DFT results

Calculations on a (100) slab of Ta-Pd compound TaPd (P4/nmm) (8.2 Å slab) with EAM (force field) yield a surface energy of 2.01 J/m².
With r2SCAN, we obtain for La2PdZnAs2O2 (P-4m2) a cell length a of 4.092 angstrom and a cell parameter along the c axis of 8.983 angstrom.
With HISS, we obtain for a film with its surfaces parallel to the (010) planes of Ir-Rh-Al compound IrRhAl4 (about 7 Å thick, orientation given in the ordered crystal's axes, with nickel in place of the outermost aluminum) a mean density of states in a window of roughly ±0.2 eV centred on E_F of 0.299 states/eV per atom, a near-E_F spin polarization of -2.71 % and a maximum atom-resolved spin moment of 0.976 μB.
With HSE06, we obtain for PbN3Cl (P21/m) a cell length a of 5.466 angstrom, a b lattice parameter of 4.245 angstrom and a cell parameter along the c axis of 7.693 angstrom.
With r2SCAN, we obtain for the point defect v_Zn^0 in ordered Cd0.75Zn0.25Se (Amm2) (32-site supercell, all Δμ = 0 relative to the elemental phases) a formation energy of 3.74 eV.
Calculations on niobium molybdenum cobalt silicide (Nb3MoCo4Si4) (Pm) with PET-OMat-S (machine-learned potential) yield a transverse sound velocity v_t of the polycrystalline aggregate of 3.967 km s⁻¹ and a Debye temperature from elastic constants of 555.0 K.
Calculations on a (110) slab of Rh-Co-Ni-Al compound RhCo2Ni2Al5 (P4/mmm) (8.1 Å slab) with mBEEF yield a net magnetic moment μ of 0.14 Bohr magnetons per atom.
With r2SCAN, we obtain for the Co-Sn compound Co2Sn3 (P63/mmc) a formation enthalpy of 0.10 eV atom⁻¹.
Calculations on Ga5Al3As6Sb2 (Pm) with PBEsol yield a cell length a of 8.189 angstrom, a b lattice parameter of 4.093 angstrom and a cell parameter along the c axis of 12.21 angstrom.
With r2SCAN, we obtain for a neutral Ga-on-Se antisite (site 3 of 4) in a sheet of In7GaSe8 (32-atom cell, from the pure elements) a formation energy of 3.36 eV.
Calculations on the Mn-Co-Rh-Al compound Mn2Co5RhAl8 (I4/mmm) with MACE-MPA-0 (machine-learned potential) yield a formation enthalpy of -0.57 eV atom⁻¹.
With r2SCAN, we obtain for niobium molybdenum arsenide (NbMoAs4) (P2/m) a mean atomic volume of 17.6 Å^3/atom.